alpha-quartz SiO2 [P3221], B on Si's site next to C on Si's site, charge 0, C1 symmetry, local vibrational mode: the 2nd highest of 6 by r2SCAN => share of the mode's kinetic energy (on the defect's B) 0.54, share of the mode's kinetic energy (on an O 1.36 Å from the defect's B, the higher in share of 2 such) 0.20, share of the mode's kinetic energy (on an O 1.36 Å from the defect's B, the lower in share of 2 such) 0.14, angle of the motion from the c axis (for the defect's B) 60 degrees
ordered Hf0.5Zr0.5O2 [Pc, no. 7], (Sc_Hf–H_i) defect complex, polar orthorhombic phase, Hf and Zr in alternate (001) planes, charge 0, C1 symmetry, local vibrational mode: the highest of 3, mainly a stretch of O-H by r2SCAN => share of the mode's kinetic energy (on the defect's H) 0.94, share of the mode's kinetic energy (on an O 0.97 Å from the defect's H) 0.06
elemental silicon, (C_Si–H_i) defect complex, charge +1, C3v symmetry, local vibrational mode: the 2nd highest of 4, a bend or wag of H across its bond to C, 2-fold degenerate by r2SCAN => share of the mode's kinetic energy (on the defect's H) 0.85, share of the mode's kinetic energy (on the defect's C) 0.12
wurtzite GaN [P63mc], Li on Ga's site next to interstitial H, charge -1, C3v symmetry, local vibrational mode: the 3rd highest of 6, mostly of atoms other than the defect's H and Li, in a phonon gap by r2SCAN => share of the mode's kinetic energy (on an N 1.01 Å from the defect's H) 0.21, share of the mode's kinetic energy (on an N 1.92 Å from the defect's Li, the highest in share of 3 such) 0.17, share of the mode's kinetic energy (on an N 1.92 Å from the defect's Li, the 2nd highest in share of 3 such) 0.17, share of the mode's kinetic energy (on an N 1.92 Å from the defect's Li, the 3rd highest in share of 3 such) 0.16
magnesium monoxide, (B_Mg–B_Mg) defect complex, charge 0, C2 symmetry, local vibrational mode: the 5th highest of 6 by r2SCAN (remark: the structure may be metastable in r2SCAN; may lie within the host's longitudinal optical band) => share of the mode's kinetic energy (on one of the defect's two B) 0.31, share of the mode's kinetic energy (on the other of the defect's two B) 0.15, share of the mode's kinetic energy (on an O 1.49 Å from the defect's B, the higher in share of 2 such) 0.10, share of the mode's kinetic energy (on an O 1.49 Å from the defect's B, the lower in share of 2 such) 0.05, share of the mode's kinetic energy (on an O 1.62 Å from the defect's B, the higher in share of 2 such) 0.03, share of the mode's kinetic energy (on an O 1.62 Å from the defect's B, the lower in share of 2 such) 0.02
beta-Si3N4 [P63/m], C on Si's site, charge 0, Cs symmetry, local vibrational mode: the 2nd highest of 3, in a phonon gap by r2SCAN (remark: may lie within the host's longitudinal optical band) => share of the mode's kinetic energy (on an N 1.53 Å from the defect's C) 0.25, share of the mode's kinetic energy (on an N 1.54 Å from the defect's C, the highest in share of 3 such) 0.14, share of the mode's kinetic energy (on the defect's C) 0.11, share of the mode's kinetic energy (on a nearby Si) 0.11, share of the mode's kinetic energy (on an N 1.54 Å from the defect's C, the 2nd highest in share of 3 such) 0.05, share of the mode's kinetic energy (on an N 1.54 Å from the defect's C, the 3rd highest in share of 3 such) 0.04
corundum (aluminum(III) oxide), (C_Al–Mg_Al) defect complex, charge 0, C1 symmetry, local vibrational mode: the 3rd highest of 3, mostly of atoms other than the defect's C by r2SCAN => share of the mode's kinetic energy (on an O 1.31 Å from the defect's C) 0.35, share of the mode's kinetic energy (on an O 1.30 Å from the defect's C) 0.32, share of the mode's kinetic energy (on an O 1.27 Å from the defect's C) 0.30
monoclinic zirconium(IV) oxide, C_O, charge -2, at a 4-fold site of O, C1 symmetry, local vibrational mode: the only one by r2SCAN (remark: may lie within the host's longitudinal optical band) => share of the mode's kinetic energy (on the defect's C) 0.72
monoclinic HfO2 [P21/c], C on O's site next to Sc on Hf's site, charge +3, at a 3-fold site of O, C1 symmetry, local vibrational mode: the highest of 3, mainly a stretch of O-C by r2SCAN => share of the mode's kinetic energy (on the defect's C) 0.63, share of the mode's kinetic energy (on an O 1.32 Å from the defect's C) 0.29, share of the mode's kinetic energy (on an O 1.35 Å from the defect's C) 0.07
4H-carborundum, (B_C–O_i) defect complex, 4H polytype, charge -1, Cs symmetry, local vibrational mode: the 2nd highest of 2 by r2SCAN (remark: may lie within the host's longitudinal optical band) => share of the mode's kinetic energy (on the defect's B) 0.49, share of the mode's kinetic energy (on the defect's O) 0.13, share of the mode's kinetic energy (on a Si 1.58 Å from the defect's O) 0.12, share of the mode's kinetic energy (on a Si 1.89 Å from the defect's B) 0.06, angle of the motion from the c axis (for the defect's B) 1 degrees
InGaZnO4 [P2/m], N on O's site next to Si on Ga's site, Ga and Zn ordered in rows, charge +2, C1 symmetry, local vibrational mode: the highest of 3, shared by the defect's N and Si by r2SCAN => share of the mode's kinetic energy (on the defect's N) 0.40, share of the mode's kinetic energy (on the defect's Si) 0.39, share of the mode's kinetic energy (on an O 1.65 Å from the defect's Si) 0.15, share of the mode's kinetic energy (on an O 1.59 Å from the defect's N) 0.03
zircon-type hafnium(IV) silicate, (N_O–H_i) defect complex, charge 0, C1 symmetry, local vibrational mode: the 3rd highest of 3, a bend or wag of H across its bond to N, in a phonon gap by r2SCAN => share of the mode's kinetic energy (on the defect's H) 0.79, share of the mode's kinetic energy (on the defect's N) 0.11, angle of the motion from the c axis (for the defect's H) 26 degrees